Calculated properties

With LAK on r2SCAN geometries, we obtain for rutile GeO2 (P42/mnm) with Ta/(Ta+Ge) = 2.08% (7.5×10²⁰ cm⁻³) (periodically repeated neutral dopants, lattice constants fixed at the undoped r2SCAN values, no SOC) (remark: not checked against measurements; dopant states pin the Fermi level, so the carrier count is an estimate) a mean energy of the lowest majority-spin Ta d level in the conduction band (above the valence band edge) of 3.06 eV, a bottom of the lowest majority-spin Ta d level in the conduction band (above the valence band edge) of 3.06 eV, a top of the lowest majority-spin Ta d level in the conduction band (above the valence band edge) of 3.07 eV, a filling of the lowest majority-spin Ta d level in the conduction band of 93 % and a share on Ta of the lowest majority-spin Ta d level in the conduction band of 77 %.